Simulation summary

## MgAg2SiS4 (space group I-42m), (100) surface, 11.0 Å film
r2SCAN+D3(BJ) results
surface energy: 0.93 J m-2

## SrPd2GaSi (space group P4/nmm, No. 129), (100) surface plane, 8.6 Å slab
DFT (PBEsol) results
surface energy: 1.07 J m-2

## Sc2SbSe (space group P-6m2, No. 187), (11-20) surface plane, 3.9 Å slab
DFT (PBEsol) results
surface energy: 0.73 J m-2

## Ti5Si (space group R32), (10-10) surface, 7.2 Å film
HSE06 hybrid DFT results
remark: doubtful: it includes the strain energy of another functional's geometry
surface energy: 2.26 J m-2

## Rb2NiBr5 (space group I4mm, No. 107), (100) surface plane, 14.9 Å slab
HSE06 hybrid DFT results
surface energy: 0.10 J m-2

## Ba2Au2Sn (space group Immm), (100) surface, 9.5 Å film
r2SCAN+D3(BJ) results
surface energy: 0.74 J m-2

## Ta3V3Rh2 (space group R32, No. 155), (10-10) surface plane, 4.0 Å slab
optB88-vdW results
remark: doubtful: it includes the strain energy of another functional's geometry
surface energy: 2.95 J m-2

## IrBiS (space group Pca2_1, No. 29), (100) surface plane, 12.3 Å slab
r2SCAN meta-GGA results
surface energy: 1.01 J m-2

## NbRh5 (space group Cmmm), (100) surface, 7.7 Å film
r2SCAN meta-GGA results
surface energy: 2.79 J m-2

## Ga6P5As (space group P31m), (10-10) surface, 17.4 Å film
HSE06 hybrid DFT results
surface energy: 0.75 J m-2

## PdAuAl4 (space group P4/mmm), (101) surface, 3.4 Å film
TM results
remark: doubtful: it includes the strain energy of another functional's geometry
surface energy: 1.20 J m-2

## Ti2MoSb (space group P4/mmm, No. 123), (110) surface plane, 12.0 Å slab
DFT-LDA results
remark: doubtful: it includes the strain energy of another functional's geometry
surface energy: 1.53 J m-2

## HfCoGe (space group Pnma, No. 62), (001) surface plane, 10.7 Å slab
DFT (PBEsol) results
surface energy: 2.71 J m-2

## Ru2Co3Al5 (space group P4/mmm, No. 123), (101) surface plane, 11.3 Å slab
DFT (PBEsol) results
surface energy: 2.98 J m-2

## Mg2RhNiSb2 (space group Ibam, No. 72), (010) surface plane, 18.6 Å slab
r2SCAN meta-GGA results
surface energy: 0.65 J m-2

## Ta4Mo5 (space group I4/mmm, No. 139), (110) surface plane, 6.8 Å slab
rev-vdW-DF2 results
remark: doubtful: it includes the strain energy of another functional's geometry
surface energy: 3.07 J m-2

## Y5Ru4Ni (space group P4/mmm, No. 123), (101) surface plane, 9.9 Å slab
HSE06 hybrid DFT results
remark: doubtful: it includes the strain energy of another functional's geometry
surface energy: 1.99 J m-2

## ScTiCu4Al2 (space group I4_1/amd, No. 141), (110) surface plane, 4.3 Å slab
MACE-MPA-0 (machine-learned potential) results
surface energy: 1.47 J m-2

## HfCu2 (space group P6/mmm, No. 191), (10-11) surface plane, 15.6 Å slab
DFT (PBEsol) results
surface energy: 1.89 J m-2

## niobium diarsenide (space group C2/m, No. 12), (100) surface plane, 12.2 Å slab
rev-vdW-DF2 results
remark: doubtful: it includes the strain energy of another functional's geometry
surface energy: 1.68 J m-2

## BaMn2C2 (space group I4/mmm, No. 139), (100) surface plane, 8.9 Å slab
DFT (PBEsol) results
surface energy: 1.82 J m-2

## LaRhSi (space group P2_13, No. 198), (001) surface plane, 12.7 Å slab
r2SCAN+D3(BJ)+SOC results
surface energy: 1.70 J m-2

## yttrium(III) selenide (space group R-3c, No. 167), (10-11) surface plane, 8.8 Å slab
r2SCAN meta-GGA results
surface energy: 0.33 J m-2

## Co5InAl4 (space group P4/mmm, No. 123), (101) surface plane, 8.4 Å slab
PET-OMat-S (machine-learned potential) results
surface energy: 2.23 J m-2